Calculations on orthorhombic LiMoPO [Pmma] (on the lattice of LiMnPO) with PBEsol+DMFT yield a largest long-lived d-shell local moment in the paramagnetic state of 0.583 Bohr magnetons, a largest instantaneous d-shell moment m_inst of 1.805 Bohr magnetons and a quasiparticle mass enhancement of 1.581.
Calculations on trigonal H2Mn2O3 [P-3m1] (on the lattice of H2Zn2O3) with PBEsol+DMFT yield a largest long-lived d-shell local moment in the paramagnetic state of 4.840 Bohr magnetons and a largest instantaneous d-shell moment m_inst of 4.855 Bohr magnetons.
Calculations on cubic TiIrCo4 [F-43m] (+2.4% uniaxial strain along [001], other dimensions held) with PBEsol+DMFT yield a largest long-lived d-shell local moment in the paramagnetic state of 0.644 Bohr magnetons, a largest instantaneous d-shell moment m_inst of 1.604 Bohr magnetons and a quasiparticle mass enhancement of 1.859.
Calculations on rhombohedral VB3 [R-3m] (-1.6% uniaxial strain along [1-100]) with PBEsol+DMFT yield a largest long-lived d-shell local moment in the paramagnetic state of 0.104 Bohr magnetons, a largest instantaneous d-shell moment m_inst of 1.756 Bohr magnetons and a quasiparticle mass enhancement of 1.166.
With PBEsol+DMFT, we obtain for β-Zn2V2O7 [C2/m] (-1.5% biaxial strain in the (001) plane) a largest long-lived d-shell local moment in the paramagnetic state of 0.042 Bohr magnetons and a largest instantaneous d-shell moment m_inst of 1.467 Bohr magnetons.
Calculations on FeCo4Si2 [R-3m] with PBEsol+DMFT yield a largest long-lived d-shell local moment in the paramagnetic state of 2.361 Bohr magnetons and a largest instantaneous d-shell moment m_inst of 2.615 Bohr magnetons.
With PBEsol+DMFT, we obtain for cubic Fe4Co8Ga3Si [Pm-3m] a largest long-lived d-shell local moment in the paramagnetic state of 2.633 Bohr magnetons and a largest instantaneous d-shell moment m_inst of 2.822 Bohr magnetons.
Calculations on V2Mn2FeAl [Cmcm] with PBEsol+DMFT yield a largest long-lived d-shell local moment in the paramagnetic state of 0.895 Bohr magnetons, a largest instantaneous d-shell moment m_inst of 2.104 Bohr magnetons and a quasiparticle mass enhancement of 1.978.
Calculations on MoGaF6 [Fm-3m] with PBEsol+DMFT yield a largest long-lived d-shell local moment in the paramagnetic state of 2.884 Bohr magnetons and a largest instantaneous d-shell moment m_inst of 2.964 Bohr magnetons.
Calculations on tetragonal CrNi2Al3 [P4/mmm] (+1% biaxial strain in the (001) plane) with PBEsol+DMFT (remark: not the ground state) yield a largest long-lived d-shell local moment in the paramagnetic state of 2.519 Bohr magnetons and a largest instantaneous d-shell moment m_inst of 3.034 Bohr magnetons.
With PBEsol+DMFT, we obtain for hexagonal LuVN2 [P63/mmc] (on the lattice of LuNbN2) a largest long-lived d-shell local moment in the paramagnetic state of 0.068 Bohr magnetons and a largest instantaneous d-shell moment m_inst of 1.749 Bohr magnetons.
Calculations on orthorhombic Cu2CoI4 [Fmm2] with PBEsol+DMFT yield a largest long-lived d-shell local moment in the paramagnetic state of 2.904 Bohr magnetons and a largest instantaneous d-shell moment m_inst of 2.925 Bohr magnetons.
With PBEsol+DMFT, we obtain for monoclinic VHf2SSe5 [Cm] (on the lattice of VPt2SSe5) a largest long-lived d-shell local moment in the paramagnetic state of 1.217 Bohr magnetons, a largest instantaneous d-shell moment m_inst of 2.055 Bohr magnetons and a quasiparticle mass enhancement of 1.954.
Calculations on cubic NaSrCoH6 [F-43m] with PBEsol+DMFT yield a largest long-lived d-shell local moment in the paramagnetic state of 0.032 Bohr magnetons and a largest instantaneous d-shell moment m_inst of 1.183 Bohr magnetons.
Calculations on tetragonal Rh4AuIn3 [P4/mmm] with PBEsol+DMFT yield a largest long-lived d-shell local moment in the paramagnetic state of 0.065 Bohr magnetons, a largest instantaneous d-shell moment m_inst of 1.157 Bohr magnetons and a quasiparticle mass enhancement of 1.183.
Calculations on Mn3Rh [P-4m2] (+3.6% shear strain between [001] and [110]) with PBEsol+DMFT yield a largest long-lived d-shell local moment in the paramagnetic state of 1.774 Bohr magnetons, a largest instantaneous d-shell moment m_inst of 2.654 Bohr magnetons and a quasiparticle mass enhancement of 3.785.
With PBEsol+DMFT, we obtain for rhombohedral TaV2C2 [R-3m] (+0.8% biaxial strain in the (11-20) plane) a largest long-lived d-shell local moment in the paramagnetic state of 0.149 Bohr magnetons, a largest instantaneous d-shell moment m_inst of 1.783 Bohr magnetons and a quasiparticle mass enhancement of 1.216.
Calculations on tetragonal Mn3Pt12Cu [P4/mmm] with PBEsol+DMFT yield a largest long-lived d-shell local moment in the paramagnetic state of 3.954 Bohr magnetons and a largest instantaneous d-shell moment m_inst of 4.062 Bohr magnetons.
With PBEsol+DMFT, we obtain for cubic NbVBr6 [Fm-3m] (at 3 GPa) a largest long-lived d-shell local moment in the paramagnetic state of 2.885 Bohr magnetons and a largest instantaneous d-shell moment m_inst of 3.014 Bohr magnetons.
Calculations on orthorhombic Fe5Co6In [Immm] (+0.8% biaxial strain in the (001) plane) with PBEsol+DMFT yield a largest long-lived d-shell local moment in the paramagnetic state of 2.463 Bohr magnetons and a largest instantaneous d-shell moment m_inst of 2.702 Bohr magnetons.
Calculations on tetragonal La2Ni4CoSi3 [P-4m2] (+1.8% shear strain between [100] and [001]) with PBEsol+DMFT yield a largest long-lived d-shell local moment in the paramagnetic state of 1.448 Bohr magnetons and a largest instantaneous d-shell moment m_inst of 1.799 Bohr magnetons.
With PBEsol+DMFT, we obtain for hexagonal MnAl2Si [P63/mmc] a largest long-lived d-shell local moment in the paramagnetic state of 0.237 Bohr magnetons, a largest instantaneous d-shell moment m_inst of 1.826 Bohr magnetons and a quasiparticle mass enhancement of 1.271.
With PBEsol+DMFT, we obtain for FeCo4Pt8 [C2/m] (at 8 GPa) a largest long-lived d-shell local moment in the paramagnetic state of 2.631 Bohr magnetons and a largest instantaneous d-shell moment m_inst of 2.848 Bohr magnetons.
Calculations on orthorhombic VTe2 [Pnnm] (on the lattice of MnTe2) with PBEsol+DMFT yield a largest long-lived d-shell local moment in the paramagnetic state of 1.719 Bohr magnetons and a largest instantaneous d-shell moment m_inst of 2.439 Bohr magnetons.
With PBEsol+DMFT, we obtain for trigonal RuCoNi [P3m1] a largest long-lived d-shell local moment in the paramagnetic state of 1.068 Bohr magnetons, a largest instantaneous d-shell moment m_inst of 1.700 Bohr magnetons and a quasiparticle mass enhancement of 2.232.
Calculations on tetragonal MoAg7 [I4/mmm] with PBEsol+DMFT (remark: not the ground state) yield a largest long-lived d-shell local moment in the paramagnetic state of 3.309 Bohr magnetons and a largest instantaneous d-shell moment m_inst of 3.560 Bohr magnetons.
Calculations on orthorhombic Fe2Pd5 [Immm] (on the lattice of Fe2Co5) with PBEsol+DMFT yield a largest long-lived d-shell local moment in the paramagnetic state of 2.209 Bohr magnetons and a largest instantaneous d-shell moment m_inst of 2.561 Bohr magnetons.
Calculations on tetragonal Co6IrPt [P4/mmm] with PBEsol+DMFT yield a largest long-lived d-shell local moment in the paramagnetic state of 1.125 Bohr magnetons, a largest instantaneous d-shell moment m_inst of 1.730 Bohr magnetons and a quasiparticle mass enhancement of 2.310.
With PBEsol+DMFT, we obtain for monoclinic C4H12CuN2O4 [P21/c] (at 2 GPa) a largest long-lived d-shell local moment in the paramagnetic state of 0.800 Bohr magnetons and a largest instantaneous d-shell moment m_inst of 0.908 Bohr magnetons.
Calculations on Fe7Ni2 [P-31m] with PBEsol+DMFT yield a largest long-lived d-shell local moment in the paramagnetic state of 2.073 Bohr magnetons and a largest instantaneous d-shell moment m_inst of 2.508 Bohr magnetons.
Calculations on rhombohedral Mn2S3 [R-3c] (at 1.5 GPa) with PBEsol+DMFT yield a largest long-lived d-shell local moment in the paramagnetic state of 1.967 Bohr magnetons and a largest instantaneous d-shell moment m_inst of 2.591 Bohr magnetons.
Calculations on Mg2NiO3 [Immm] with PBEsol+DMFT yield a largest long-lived d-shell local moment in the paramagnetic state of 1.881 Bohr magnetons and a largest instantaneous d-shell moment m_inst of 1.911 Bohr magnetons.